compound & theory & result \\
\hline
exchange reaction ScBr$_{3}$(g) + SiH(CH$_{3}$)$_{3}$(g) → ScHBr$_{2}$(g) + SiBr(CH$_{3}$)$_{3}$(g) & ωB97X-D3(BJ) & length of the reacting Sc–Br bond in the first reactant 2.41 Å; Mayer bond order in reactant 1 of the Sc–Br bond involved in the reaction 1.12; Hirshfeld partial charge on the Sc atom of the first reactant 0.59 e; reacting Si-H bond distance in reactant 2 1.49 Å; Si-H Mayer BO (reacting bond, reactant 2) 0.94; Hirshfeld charge on Si in the second reactant 0.36 e \\
the gas-phase abstraction ScBr3 + CH3 → ScBr2 + CH3Br & ωB97X-D3(BJ) & length of the reacting Sc–Br bond in the first reactant 2.41 Å; Mayer bond order in reactant 1 of the Sc–Br bond involved in the reaction 1.12; Hirshfeld partial charge on the Sc atom of the first reactant 0.59 e \\